First-principles data

formula  system  functional  remark  binding energy (positive if bound) relative to 2 separate atoms of interstitial H 4.0 Å into the amorphous SiO2 (Fermi level at the VBM of amorphous ZrO2) [eV]
V_O with 2 added H near the a-ZrO₂/a-SiO₂ interface  0.3 Å into the amorphous ZrO2 from interface 1  HSE06  one site in one model; a lower structure may be missing; the passivant doesn't stay bonded at the defect; a nearby site is lower; a lower state of another sort isn't counted; an unsure charge correction; not checked against measurements  1.23